r2SCAN+rVV10 run on adsorbate-free Pd (111) facet, surface Pd atom (bonded to H and 9 Pd; level with the adsorbate-free surface's top heavy atom; one of 3 alike) beside the adsorbed product of the step SiH4 → SiH3* + H*, coverage 0.95 per nm² (remark: the product may have lower forms) finished: length of the Pd–H bond = 1.80 Å, smallest bond length d(Pd–Pd) = 2.70 Å, Pd-Pd bond length (max) = 2.82 Å